Computed values

At the HSE level, HfO2:Sc with a 3-fold VO beside the dopant (Δμ(O) = −3 eV) shows a lattice relaxation energy for the first electron of 1.18 eV, an optical detrapping energy of the first captured electron of 2.92 eV and a BE of 0.913 eV.